With r2SCAN+rVV10 shifted to the HSE06 gap, we obtain for C6H8ClNO in P21/c a photon energy hν at the 1 per micron onset of direct absorption of 4.35 eV, a calculated blueshift of the absorption onset from the bandgap of 0.00 eV, a photon energy hν at the 10 per micron onset of direct absorption of 4.66 eV, an α_direct at λ = 589 nm of 0.00 per μm and an ideal solar cell efficiency for a 0.5 μm thick absorber with direct absorption only of 0.0 %.

With r2SCAN shifted to the HSE06 gap, we obtain for HfTiO4 in Cmmm a photon energy hν at the 1 per micron onset of direct absorption of 4.35 eV, a calculated blueshift of the absorption onset from the bandgap of 0.60 eV, a photon energy hν at the 10 per micron onset of direct absorption of 4.73 eV, an α_direct at λ = 589 nm of 0.00 per μm and an ideal solar cell efficiency for a 0.5 μm thick absorber with direct absorption only of 0.0 %.

With r2SCAN+rVV10 shifted to the HSE06 gap, we obtain for Cd3Cl7Tl in C2/m a photon energy hν at the 1 per micron onset of direct absorption of 4.33 eV, a calculated blueshift of the absorption onset from the bandgap of 0.51 eV, a photon energy hν at the 10 per micron onset of direct absorption of 4.91 eV, an α_direct at λ = 589 nm of 0.00 per μm and an ideal solar cell efficiency for a 0.5 μm thick absorber with direct absorption only of 0.0 %.

With r2SCAN+U+rVV10 shifted to the HSE06 gap, we obtain for InCrSnF6 in P3m1 a photon energy hν at the 1 per micron onset of direct absorption of 3.51 eV, a calculated blueshift of the absorption onset from the bandgap of 0.01 eV, a photon energy hν at the 10 per micron onset of direct absorption of 3.67 eV, an α_direct at λ = 589 nm of 0.00 per μm and an ideal solar cell efficiency for a 0.5 μm thick absorber with direct absorption only of 1.2 %.

With r2SCAN shifted to the HSE06 gap, we obtain for GeKNbO5 in C2/c a photon energy hν at the 1 per micron onset of direct absorption of 4.71 eV, a calculated blueshift of the absorption onset from the bandgap of 0.32 eV, a photon energy hν at the 10 per micron onset of direct absorption of 5.01 eV, an α_direct at λ = 589 nm of 0.00 per μm and an ideal solar cell efficiency for a 0.5 μm thick absorber with direct absorption only of 0.0 %.

With r2SCAN shifted to the HSE06 gap+SOC, we obtain for Li3O4Pa in I4/mmm a photon energy hν at the 1 per micron onset of direct absorption of 5.35 eV, a calculated blueshift of the absorption onset from the bandgap of 0.66 eV, a photon energy hν at the 10 per micron onset of direct absorption of 6.18 eV, an α_direct at λ = 589 nm of 0.00 per μm and an ideal solar cell efficiency for a 0.5 μm thick absorber with direct absorption only of 0.0 %.

Calculations on BiO4P in P2_1/m with r2SCAN shifted to the HSE06 gap yield a photon energy hν at the 1 per micron onset of direct absorption of 5.66 eV, a calculated blueshift of the absorption onset from the bandgap of 0.37 eV, a photon energy hν at the 10 per micron onset of direct absorption of 5.79 eV, an α_direct at λ = 589 nm of 0.00 per μm and an ideal solar cell efficiency for a 0.5 μm thick absorber with direct absorption only of 0.0 %.

Calculations on Fr3KO6Se2 in P-3m1 with r2SCAN shifted to the HSE06 gap yield a photon energy hν at the 1 per micron onset of direct absorption of 5.43 eV, a calculated blueshift of the absorption onset from the bandgap of 0.05 eV, a photon energy hν at the 10 per micron onset of direct absorption of 5.50 eV, an α_direct at λ = 589 nm of 0.00 per μm and an ideal solar cell efficiency for a 0.5 μm thick absorber with direct absorption only of 0.0 %.